According to r2SCAN+rVV10, nickel scandium iodide (NiSc<sub>7</sub>I<sub>12</sub>) (R-3) has a ∂E<sub>g</sub>/∂p of -22.4 meV/GPa, a calculated derivative of the band gap with respect to ln V of 0.55 eV, a calculated V(∂E<sub>g</sub>^dir/∂V) of -0.01 eV, a d ln M/d ln V of 0.33 and a bulk modulus under hydrostatic loading of 24.7 GPa.